DFT results

Mg₃Zn₅Ge₄ (space group P-43m, #215); DFT-PBEsol (remark: doubtful: the cell and its end members may not have kept one structure); ΔH_mix relative to Mg₂Ge (Fm-3m) and Zn₂Ge (Fm-3m) -8.646 meV atom⁻¹